Computed values

- IrAl7Pd8 (space group P1), middle dopant pair: HSE06 hybrid DFT average DOS within approximately ±0.4 eV of the Fermi level 0.307 states/eV per atom
- Pd3Pt4Mn (space group C2/m), Cu incorporated on the Pd sublattice (next to 4 Mn and 8 Pt), substitution level 1/12: r2SCAN meta-GGA average DOS within approximately ±0.4 eV of the Fermi level 1.063 states/eV per atom, spin polarization around the Fermi energy 4.49 %, net μ_spin per cell 21.78 μ_B, maximum local spin moment 4.130 μ_B
- MnCo2Al (space group Fm-3m): MGGAC average DOS within approximately ±0.4 eV of the Fermi level 0.726 states/eV per atom, spin polarization around the Fermi energy 24.04 %, maximum local spin moment 3.032 μ_B
- Ta2Hf5C7 (space group P-1): HSE12s average DOS within approximately ±0.4 eV of the Fermi level 0.157 states/eV per atom
- Ti2Sn (space group P63/mmc), W substituting for Ti (11-fold site), 1 in 24: DFT-LDA average DOS within approximately ±0.4 eV of the Fermi level 1.014 states/eV per atom
- MgCdPt4Ga2 (space group Cmmm): HSE06 hybrid DFT average DOS within approximately ±0.4 eV of the Fermi level 0.204 states/eV per atom
- Sn5Cu6Au (space group P-6m2), Pt incorporated on the Cu sublattice (site 1 of 3), substitution level 1/18: GGA-PBEsol average DOS within approximately ±0.4 eV of the Fermi level 0.363 states/eV per atom
- Mo2WTaS8 (space group Pm), neutral missing S atom (site 5 of 8), periodic cell with 24 atoms: optB88-vdW average DOS within approximately ±0.4 eV of the Fermi level 0.333 states/eV per atom
- ZrY2N3 (space group I4/mmm), Sc incorporated on the Y sublattice, substitution level 1/10: r²SCAN+SOC average DOS within approximately ±0.4 eV of the Fermi level 0.184 states/eV per atom
- Ti8PdNi3 (space group P4/mmm), neutral Pd-on-Ti antisite (site 2 of 4), 48-atom cell: BEEF-vdW average DOS within approximately ±0.4 eV of the Fermi level 0.938 states/eV per atom, spin polarization around the Fermi energy -0.37 %, net μ_spin per cell 1.902 μ_B, maximum local spin moment 0.222 μ_B
- Zn9Sc2Ca (space group C2/m), neutral Zn-on-Sc antisite defect, periodic cell with 36 atoms: r2SCAN meta-GGA average DOS within approximately ±0.4 eV of the Fermi level 0.447 states/eV per atom
- AlCr2Ti2C3 MAX phase: r2SCAN meta-GGA average DOS within approximately ±0.4 eV of the Fermi level 0.407 states/eV per atom, spin polarization around the Fermi energy 26.86 %, maximum local spin moment 1.917 μ_B
- AlCu5P (space group P4/mmm), Se incorporated on the P sublattice, substitution level 1/4: GGA-PBEsol average DOS within approximately ±0.4 eV of the Fermi level 0.315 states/eV per atom
- SnPd2P (space group Pnma), As incorporated on the P sublattice, substitution level 1/8: r2SCAN meta-GGA average DOS within approximately ±0.4 eV of the Fermi level 0.288 states/eV per atom
- PtLa2Ge3 (space group Pmm2), Sr incorporated on the La sublattice (next to 8 Ge and 4 Pt), substitution level 1/8: GGA-PBEsol average DOS within approximately ±0.4 eV of the Fermi level 0.462 states/eV per atom
- SnGaZnSb3 (space group Imm2), neutral Sn-on-Ga antisite defect, periodic cell with 30 atoms: GGA-PBEsol (remark: doubtful) average DOS within approximately ±0.4 eV of the Fermi level 0.156 states/eV per atom